Simulation summary

formula; symmetry; system; method; remark; substitution energy [eV]
Mo2SSe3; P3m1, trigonal; scandium substitutional on molybdenum (next to 6 Se), on 1 of 8 sublattice sites; DFT-LDA; doubtful: it includes the strain energy of another functional's geometry; 0.06
HfOS (hafnium oxysulfide); P2_13, cubic; arsenic substitutional on sulfur, on 1 of 8 sublattice sites; MACE-MPA-0 (machine-learned potential); -; 2.84